Calculated properties

At the harmonic transition-state theory on rev-vdW-DF2 level, MoO2Cl2* → MoO2Cl* + Cl* on Si-terminated tetragonal MoSi2(112) with 4.8 Cl/nm² preadsorbed (1.24 nm² cell) (remark: this method missed its lab check on clean surfaces' barriers; the surface itself rearranges; the layer rearranges into a higher form than its reference, and a lower one may exist; may be too fast, as any rise to the separated fragments isn't counted) shows a log10 of the forward rate constant in s⁻¹ (200 °C) of 10.9, a log10 of the forward rate constant in s⁻¹ (300 °C) of 11.2, a log10 of the forward rate constant in s⁻¹ (400 °C) of 11.4 and a log10 of the reaction probability per collision from the gas (300 °C, if the layer doesn't block it) of 0.0.

At the RPBE//rev-vdW-DF2 level, the reaction SiI* + H* → HI* + Si* on Si-terminated ZrSi2(021) (axes c < a < b) (remark: not checked against measurements) shows a reaction energy (each species adsorbed separately) of 1.57 eV.

According to ωB97M-V//ωB97X-D3(BJ), the gas-phase electron-impact dissociative ionization e + BFI → BI⁺ + F + 2e (remark: not checked against measurements) has a thermochemical threshold energy at 0 K of 14.89 eV.

According to ωB97M-V//ωB97X-D3(BJ), the gas-phase dissociative electron attachment e⁻ + C4F10 → n-C4F9⁻ + F (parent molecule: decafluorobutane) (remark: not checked against measurements) has a thermochemical threshold energy at 0 K of 3.16 eV.

According to r2SCAN + harmonic transition-state theory, threefold-coordinated Si atom bonded to two Si and one O, close to the SiO2/Si(001) interface (1.2 Å into the Si from interface 1, total charge -1, reaction: Si-H → H in one of that atom's back bonds) (remark: one path at one site in one model; a carrier stays in the bands, so the reacting atoms have another charge; only H's modes are counted; no tunnelling; the same calculation in HSE06 missed its lab check) has a kinetic isotope effect on the forward rate, hydrogen over deuterium (at 125 °C) of 1.8 and a kinetic isotope effect on the forward rate, hydrogen over deuterium (at 400 °C) of 1.6.

At the r2SCAN+rVV10 level, the reaction O-H* + Ru(tmm)(CO)3 → O-Ru(CO)3(tmm·H)* (Ru(tmm)(CO)3 = tricarbonyl(trimethylenemethane)ruthenium) at a full inhibitor layer of acetic acid (bound by AcOH + OH* → C2H3O2* + H2O; 4.1 per nm²), less one molecule per cell, on amorphous MoO3 slab with a surface OH density of 4.1 per nm², modeling the native oxide on molybdenum (1.46 nm² cell) (remark: not checked against measurements; a structure isn't fully relaxed; from a constrained structure, not a true saddle; one patch of a glass that a learned potential made; the reference layer relaxed to a lower form) shows a transition-state energy (relative to the separated reactants) of 0.47 eV, an activation barrier (from the adsorbed state) of 1.04 eV and a shift of the transition-state energy by the inhibitor (inhibited less uninhibited surface, each at its best site) of 0.42 eV.

According to rev-vdW-DF2//r2SCAN+rVV10, the etch step *ZrF4 + HF(g) → *ZrF4-F + H (on 1 O) (HF splitting its H-F bond) on fluorinated monoclinic ZrO2(-111), with 18.0 F per nm² (at a site with one Zr that starts bonded to O at 1.97, O at 1.99, O at 2.24, F at 2.02, F at 2.07, F at 2.16 and F at 2.36 Å, 1.33 nm² cell) (remark: not checked against measurements; the product is barely a minimum; the surface is metastable, as it has a lower form) has a reverse barrier of -0.01 eV.

According to PBE0-D3(BJ), the gas-phase reaction TiCl3(NEt2) → TiCl2(NEt2) + Cl has a Ti-Cl distance to the leaving ligand in the reactant of 2.210 Å, a total Wiberg-Mayer bond order to the leaving ligand of 0.93, a relaxed force constant of the bond that breaks of 227 N/m, a Bader charge on the leaving ligand in the reactant of -0.60 e and an electronic dissociation energy to unrelaxed fragments of 440 kJ/mol.

According to ωB97M-V//r2SCAN+rVV10, the reaction Ge2H6(g) + H* → GeH3* + GeH4(g) (exchange with a surface group; the molecule's Ge atom gives one of its own H atoms to the leaving group, and takes the surface's) at a surface Ge atom next to Si on hydrogen-passivated silicon (001) surface with 2×1 periodicity (2.36 nm² cell) (remark: not checked against measurements) has an activation barrier (from the adsorbed state) of 1.82 eV, a transition-state energy (relative to the separated reactants) of 1.33 eV, a reverse barrier (from the adsorbed products) of 1.91 eV and an overall barrier (largest rise from any state to a later one, desorption included) of 1.82 eV.

According to r²SCAN, a Cu_Nb center in NbSi2 [P6222] (remark: not checked against measurements) has a formation energy relative to that of Cu's most stable site (extreme Nb-rich limit, where a native defect costs no energy) of 4.38 eV, a formation energy relative to that of Cu's most stable site (extreme Si-rich limit, where a native defect costs no energy) of 0.00 eV and a formation energy relative to that of Cu's most stable site (chemical potentials midway between their two extremes) of 0.98 eV.

According to r2SCAN+rVV10//rev-vdW-DF2, the reaction CCHCCHCO* → CHCCHC* + CO* on Ru(0001) (remark: not checked against measurements) has a reaction energy (each species adsorbed separately) of -0.45 eV.

According to r2SCAN+rVV10, wurtzite AlN:Zr with 6.25% cation-site substitution and 2.08% of cation sites vacant for charge compensation ((0001) film at +1% biaxial strain, one quasi-random Al44Zr3N48 cell, single domain) (remark: not checked against measurements) has a piezoelectric constant e33 of 2.25 C/m², a piezoelectric constant e31 of -0.56 C/m², a piezoelectric constant e15 of -0.22 C/m² and a piezoelectric constant e31,f of a clamped film of -1.41 C/m².

At the r²SCAN level, a Co_Si center in β-SiC (in its lowest form at each charge) (remark: the spin is unsure; not checked against measurements) shows a lowest principal value of the elastic dipole (positive if it expands the crystal) (charge -1, Fermi level at the valence band top) of 4.0 eV, a middle principal value of the elastic dipole (positive if it expands the crystal) (charge -1, Fermi level at the valence band top) of 4.0 eV and a highest principal value of the elastic dipole (positive if it expands the crystal) (charge -1, Fermi level at the valence band top) of 6.3 eV.

According to r2SCAN-D4/SMD//B3LYP-D4, the aqueous reaction H2O2 + Si(OH)(SiH3)3 → H2O + Si(OH)(SiH3)2(OSiH3) (undissociated molecules at 1 mol/L in pure water, no explicit solvent) (remark: checked against only a few measurements) has a Gibbs energy of reaction at 25 °C of -503.6 kJ/mol.

At the r2SCAN + spin-orbit coupling + Boltzmann transport with a constant mean free path level, BaAlGeF [P4/nmm] (r2SCAN structure) (remark: the same calculation in r2SCAN missed its lab check; the mean Hall coefficient's sign depends on the scattering that is assumed; may not be converged; so anisotropic that a polycrystal's value can lie far from the mean; numerically unsure, as it hardly conducts in one direction) shows an ordinary weak-field Hall coefficient at 295 K (negative if electron-like) (field along a) of 36.9 ×10⁻¹⁰ m³/C, an ordinary weak-field Hall coefficient at 295 K (negative if electron-like) (field along c) of 3.44 ×10⁻¹⁰ m³/C and an ordinary weak-field Hall coefficient at 295 K (negative if electron-like) (averaged over directions) of 25.7 ×10⁻¹⁰ m³/C.

At the rev-vdW-DF2 level, the reaction CH2C(O)CHC(CH2)O* → CH2CCHC(CH2)O* + O* on Sc/Si-terminated ScSi(010) (axes c < a < b) shows a C-O distance in the transition state (breaking bond) of 1.81 Å, a magnitude of the transition state's imaginary frequency (rigid slab) of 422 cm-1, a net Bader charge on the adsorbate in the transition state of -2.90 e and a zero-point correction to the forward barrier of -0.12 eV.

At the r²SCAN level, migration of the Al self-interstitial along the Σ5 (310)[001] STGB in CsCl-type RuAl (remark: not checked against measurements; may depend on the cell's width) shows a migration barrier (along [1-30]) of 2.89 eV.

According to rev-vdW-DF2, NO* on Al/Co-terminated CoAl(110) has a zero-point energy change on adsorption of 0.06 eV, a net Bader charge on the adsorbate of -0.70 e, a work function change on adsorption (one adsorbate per 0.91 nm²) of 0.26 eV and a highest harmonic wavenumber of the adsorbate of 1502 cm-1.

At the PBEsol on HSE06 geometries level, the mean line of the regular Hf atoms inside the amorphous HfO2 in a stack of HfO2/GaN(0001) interface (remark: one small model of the interface; the frozen core made Hf's shifts 21% too large in test molecules) shows a standard deviation over atoms of the initial-state Hf 4f shift of 0.31 eV.

According to ωB97X-D3(BJ), gaseous Zn(acac)2 (name: bis(acetylacetonato)zinc) has a zero-point energy of 6.178 eV.

At the CCSD(T)//ωB97X-D3(BJ) level, the gas-phase dissociative ionization e⁻ + CH2CHO → CHCHO + H⁺ + 2 e⁻ (parent molecule: vinoxy radical) (remark: not checked against measurements; a species has a lower, rearranged form) shows a thermochemical threshold energy at 0 K of 18.28 eV.

At the LAK + Boltzmann transport with a constant mean free path level, Ni2Ge [P63/mmc] (r2SCAN structure) (remark: the same calculation in r2SCAN missed its lab check; the lattice has imaginary phonons at 295 K in one or more functionals) shows an apparent carrier density from the size of the mean Hall coefficient at 295 K of 8.63 ×10²² cm⁻³ and a Hall mobility at 295 K per nm of mean free path of 0.847 cm²/(V s).

According to transition-state theory on PBE0-D3(BJ), the gas-phase reaction In(OiPr)3 + NH3 → In(NH2)(OiPr)2 + iPrOH (remark: not checked against measurements; the saddle lies below the separated products; the reactants first form a complex; the barrier from the reactants' complex may be much higher) has a log10 of the rate per molecule in s⁻¹ under 100 Pa of the co-reactant (200 °C) of 6.9, a log10 of the rate per molecule in s⁻¹ under 100 Pa of the co-reactant (300 °C) of 6.1 and a log10 of the rate per molecule in s⁻¹ under 100 Pa of the co-reactant (400 °C) of 5.6.

According to LDA, P21/c HfO2 co-doped with 12.5% Al and 6.25% Ti on the cation sublattice, charge-compensated by vacancies on 3.12% of O sites (stress-free, one quasi-random Hf26Al4Ti2O62 cell) (remark: not checked against measurements) has a mean optical permittivity of 4.88.

At the ωB97M-V//ωB97X-D3(BJ) level, the gas-phase protolysis MoF6 + (CH3)3CNH2 → Mo((CH3)3CNH)F5 + HF (remark: this method missed its lab check on activation energies) shows an activation enthalpy at 298 K (from separated reactants, singlet path) of 59.6 kJ/mol.

According to r²SCAN, an In atom (bonded to 6 O; 2.90 Å from the defect) at interstitial H (charge -1; as H on metal; nearest metals Ga at 1.7 Å, Zn at 1.8 Å, Ga at 2.5 Å, In at 2.9 Å and In at 3.2 Å) in amorphous InGaZnO4 (cooled at 3 K/ps) (remark: not checked against measurements; a learned potential made the glass; usually not the lowest form at this charge; without the cell's charged background, about 0.2 eV higher per unit of positive charge; with the core hole its sign may differ) has an initial-state In 1s binding-energy shift (relative to its element's mean in the defect-free film) of -0.13 eV and an initial-state In 1s binding-energy shift (relative to the same atom without the defect) of -0.17 eV.

According to ωB97M-V//ωB97X-D3(BJ), gaseous Al(EtCp)Me2 (name: (ethylcyclopentadienyl)dimethylaluminium) (remark: not checked against measurements) has a vertical ionization energy of 7.93 eV and an adiabatic ionization energy of 7.59 eV.

At the ωB97M-V//ωB97X-D3(BJ) level, the TeO + Cl channel of gas-phase TeOCl dissociation (remark: not checked against measurements) shows a bond dissociation energy at 0 K of 2.55 eV.

At the LAK on r2SCAN geometries level, a Ga atom (neighbours O at 1.80, 1.88, 1.88 and 1.89 Å; nearest metal Ga at 2.90 Å; 2.35 Å from the defect) at an O vacancy holding two H (charge +1; as H2; the missing O was bonded to 2 In, 1 Ga and 1 Zn; nearest metals Zn at 2.3 Å, In at 2.3 Å, In at 2.5 Å, Ga at 2.5 Å and In at 3.3 Å) in a-InGaZnO (In:Ga:Zn = 1:2:1) (remark: a learned potential made the glass; this form is never the stable one in HSE06) shows a net s spin on the atom (in its PAW sphere) of 0.002 electrons, a net p spin on the atom (in its PAW sphere) of 0.002 electrons and a net d spin on the atom (in its PAW sphere) of 0.004 electrons.

At the ωB97M-V/SMD//B3LYP-D4 with 12 explicit outer waters plus a DLPNO-CCSD(T) correction found without them level, the aqueous half-reaction [Sn(OH)2(H2O)4]²⁺ + 2 e⁻ ⇌ [Sn(OH)2(H2O)] + 3 H2O (remark: the method's mean absolute error on like measurements is 0.09 V) shows a standard reduction potential vs SHE of -0.08 V.

At the r2SCAN-D4//ωB97X-D3(BJ) level, electron-impact ion-pair formation from gas-phase Y(SiH3)3 yielding Y(SiH3)2⁺ and SiH3⁻ (remark: not checked against measurements; a ground state's spin is unsure) shows a thermochemical threshold energy at 0 K of 7.23 eV.

According to HSE06, Sn on Ge's site in alpha-quartz GeO2 [P3121] has a zero phonon line (electron capture at charge +1) of 5.55 eV, a relaxation energy (electron capture at charge +1) of 1.58 eV, a mean phonon energy (electron capture at charge +1) of 50 meV, a lower bound on the Huang Rhys factor (electron capture at charge +1) of 31.5, a classical barrier to nonradiative capture (electron capture at charge +1) of 2.49 eV and an emission peak if radiative (electron capture at charge +1) of 3.97 eV.